First-principles data

| crystal | symmetry | theory | remark | energy difference ΔE with respect to the Pm-3 ordered configuration [meV/atom] |
|---|---|---|---|---|
| Cr6SnSi | P-3, no. 147 | HSE06 | doubtful: it includes the strain energy of another functional's geometry | -19.20 |